Simulation summary

With DFT (LDA), we obtain for monoclinic Y2NiPdSi (space group Cm) (remark: doubtful: it includes the strain energy of another functional's geometry) an excess enthalpy over a mechanical mixture of Immm Y2Ni2Si and Immm Y2Pd2Si of 2.093 meV per atom.